Simulation summary

Compound  Symmetry  Case  Functional  Remark  Result
TiB$_2$  P6/mmm  $\mathrm{Re_{i}}$ migration  PBEsol on r²SCAN geometries  not checked against measurements; may not be converged with the cell's size  dissolution energy of Re at the rate-limiting saddle point (reference: bulk rhenium) 13.60 eV
ZrB$_2$  P6/mmm  $\mathrm{Be_{i}}$ migration  PBEsol on r²SCAN geometries  not checked against measurements; may not be converged with the cell's size  dissolution energy of Be at the rate-limiting saddle point (reference: bulk beryllium) 7.04 eV
Ta  Im-3m  Ir migration by the interstitial mechanism  RPBE on r²SCAN geometries  not checked against measurements  dissolution energy of Ir at the rate-limiting saddle point (reference: bulk iridium) 2.65 eV
WSi2  I4/mmm  Be migration by the interstitial mechanism  RPBE on r²SCAN geometries  not checked against measurements; may not be converged with the cell's size  dissolution energy of Be at the rate-limiting saddle point (reference: bulk beryllium) 5.04 eV